Simulation summary

3C-SiC (space group F-43m), Al on Si's site next to B on Si's site / r2SCAN meta-GGA / lowest energy found relative to the nearest pair (charge -2, 4.36 Å apart) -0.16 eV